Computed values

Calculations on the reaction HF(g) → HF(surface, split or whole) on initially bare 4H-SiC(11-20), after adsorbing 3.7 HF per nm² (1.07 nm² cell) with r2SCAN+rVV10 (remark: this method missed its lab check on metals) yield a mean energy of reaction for building up this coverage from zero of -4.11 eV and an average reaction energy from 0.9 per nm² to this coverage of -4.16 eV.
Calculations on the reaction 1/2 O2(g) → O(surface) on Ge(111), with one Cl on each top Ge atom, after adsorbing 7.2 O per nm² (1.25 nm² cell) with RPBE//r2SCAN+rVV10 (remark: r2SCAN+rVV10 missed its lab check on metals; a rebuilt layer, which a real surface needn't reach) yield a mean energy of reaction for building up this coverage from zero of -1.69 eV and an average reaction energy from 2.4 per nm² to this coverage of -1.87 eV.
Calculations on the reaction 1/2 Cl2(g) → Cl(surface) on (100) surface of Si₀.₅Ge₀.₅, reconstructed p(2×2) with buckled dimers and initially bare, after adsorbing 3.3 Cl per square nanometre (A = 1.23 nm² per surface cell) with r2SCAN+rVV10 (remark: this method missed its lab check on metals; one random arrangement of the alloy) yield a mean energy of reaction for building up this coverage from zero of -2.62 eV and an average reaction energy from 1.6 per nm² to this coverage of -2.67 eV.
With RPBE//r2SCAN+rVV10, we obtain for the reaction O(g) → O(surface) on diamond(111), with one H on each top C atom, after adsorbing 18.3 O per nm² (A = 0.88 nm² per surface cell) (remark: r2SCAN+rVV10 missed its lab check on metals) a mean energy of reaction for building up this coverage from zero of -3.82 eV.
Calculations on the reaction HF(g) → HF(surface, split or whole) on rearranged form of amorphous SiO2 with OH, after adsorbing 5.5 HF per nm² (1.45 nm² cell) with RPBE//r2SCAN+rVV10 (remark: not checked against measurements; a rebuilt layer, which a real surface needn't reach; one patch of a glass that a learned potential made) yield an average reaction energy from 4.1 per nm² to this coverage of -0.19 eV.
Calculations on the reaction HI(g) → I(surface) + 1/2 H2(g) on initially bare Rh(111), after adsorbing 1.3 I per nm² (0.75 nm² cell) with rev-vdW-DF2//r2SCAN+rVV10 (remark: r2SCAN+rVV10 missed its lab check; its electronic state is in doubt; r2SCAN+rVV10's magnetism here may be an artefact) yield a mean energy of reaction for building up this coverage from zero of -2.26 eV.
Calculations on the reaction N(surface) + 3 HF(g) → 3 F(surface) + NH3(g) on AlN(0001) at 3 F per 4 top-layer Al, in which 3.0 N atoms per nm² have each been replaced by 3 F (A = 1.00 nm² per surface cell) with rev-vdW-DF2//r2SCAN+rVV10 (remark: not checked against measurements; a rebuilt layer, which a real surface needn't reach; the polar slab has an unscreened field) yield a mean energy of reaction for building up this coverage from zero of -4.22 eV and an average reaction energy from 2.0 per nm² to this coverage of -4.45 eV.
Calculations on the reaction HCl(g) → HCl(surface, split or whole) on previously adsorbate-free (110) face of GaAs loaded with 8.9 HCl per square nanometer (A = 1.35 nm² per surface cell) with rev-vdW-DF2//r2SCAN+rVV10 (remark: r2SCAN+rVV10 missed its lab check on metals; a rebuilt layer, which a real surface needn't reach) yield a mean energy of reaction for building up this coverage from zero of -0.80 eV and an average reaction energy from 6.7 per nm² to this coverage of -0.53 eV.
Calculations on the reaction OH(surface) + 1/2 Cl2(g) → Cl(surface) + 1/2 O2(g) + 1/2 H2(g) on GaN(10-10) passivated by one OH on each outermost Ga and one H on each outermost N, after replacing 4.1 OH per nm² by Cl (A = 0.99 nm² per surface cell) with rev-vdW-DF2//r2SCAN+rVV10 (remark: not checked against measurements) yield a mean energy of reaction for building up this coverage from zero of 1.09 eV.
With RPBE//r2SCAN+rVV10, we obtain for the reaction F(g) → F(surface) on initially bare Si(111), with adatoms and rest atoms (2×2), after adsorbing 19.5 F per nm² (1.53 nm² cell) (remark: r2SCAN+rVV10 missed its lab check on metals; a rebuilt layer, which a real surface needn't reach) a mean energy of reaction for building up this coverage from zero of -4.88 eV.
With rev-vdW-DF2//r2SCAN+rVV10, we obtain for the reaction 1/2 H2(g) → H(surface) on H-covered Au(100) at a coverage of 8.9 H atoms/nm², starting from the clean surface (A = 1.34 nm² per surface cell) (remark: r2SCAN+rVV10 missed its lab check) a mean energy of reaction for building up this coverage from zero of 0.11 eV and an average reaction energy from 5.9 per nm² to this coverage of 0.20 eV.
With HSE06//r2SCAN+rVV10, we obtain for the reaction HF(g) → HF(surface, split or whole) on rearranged form of fluorinated hexagonal La2O3(0001), with F, after adsorbing 6.7 HF per nm² (1.20 nm² cell) (remark: not checked against measurements; a rebuilt layer, which a real surface needn't reach) a mean energy of reaction for building up this coverage from zero of -1.48 eV and an average reaction energy from 5.0 per nm² to this coverage of -1.48 eV.